DFT results

Within rigid-ion Morse (force field), O₈SnTi₃ (R-3, No. 148) (remark: doubtful: the cell and its end members may not have kept one structure) is found to have an energy of mixing ΔE_mix (reference states: SnO₂ and TiO₂, both in space group Pa-3) of -17.54 meV per atom.